Simulation summary

DFT-r2SCAN gives β-AgVO3 (space group Cm) a mh* (5° from c) of 5.1 m₀, an effective mass of holes in the b direction of 7.2 m₀ and a mh* (5° from a*) of 16 m₀.

r2SCAN+rVV10 predicts that SAt2O6 (space group C2/c) has a ΔEf of -0.8 eV/atom.

DFT-r2SCAN gives ScFe3Si2 (space group P6/mmm) a shortest Fe–Si bond length of 2.37 angstrom and a shortest Sc–Si bond length of 2.86 angstrom.

DFT-r2SCAN predicts that V12Pt3Ga (space group Pmmm) has a mean atomic volume of 14 Å³/atom.

DFT-r2SCAN predicts that the 193Ir Mössbauer spectrum of YIrGa4 (space group Cmcm) has an Ir isomer shift relative to Ir metal of 0.43 mm/s.

DFT-r2SCAN gives V2Co3Si (space group P63/mmc) a reflectivity (450 nm) of 63 %, a reflectivity (550 nm) of 56 %, a reflectivity (633 nm) of 56 % and a reflectivity (650 nm) of 56 %.

DFT-r2SCAN predicts that GaSn (space group Pm-3m) has a σ_abs/V for a small spherical nanoparticle in water at λ = 400–700 nm of 2.7 μm²/μm³ and a σ_abs/V for a small spherical nanoparticle in water at λ = 700–1350 nm of 0.92 μm²/μm³.

DFT-r2SCAN gives BaAu4Ge12 (space group Im-3) an average volume of barium atoms by Bader partitioning of 25.0 Å^3, an average volume of gold atoms by Bader partitioning of 23.1 Å^3 and an average volume of germanium atoms by Bader partitioning of 19.1 Å^3.